DFT results

Compound & Case & Functional & Remark & Adsorption energy of the intact molecule, negative when bound [eV] \\
\hline
SiO₂ (amorphous, dried, strained exposed Si, 1.4 free OH/nm²) & SnCl4 adsorbed, 1.45 nm² cell & HSE06-D3(BJ)//r2SCAN+rVV10 & not checked against measurements; one patch of a glass that a learned potential made; the slab has a lower form & -0.97 \\